Simulation summary

1. W₂TiO₆F₃ (P3m1, trigonal), wavelength: 555, thickness: 200: DFT (PBEsol) redness a* 10, yellowness b* -5, chroma C* 11, share of sunlight that a flat surface absorbs 72 %, transmittance of daylight through a film 200 nm thick 19 %, width of the hyperbolic range of photon energy 0.30 eV
2. Lu₂LiKO₄ (R3m, rhombohedral): hybrid DFT (HSE06) volume 14.0 Å³/atom
3. molybdenum disilicide(111) surface (Cccm, orthorhombic): DFT (r2SCAN) surface energy 2.25 J/m2
4. DyPtAl (Pnma), (210) surface: DFT (r2SCAN) surface energy 1.38 J/m2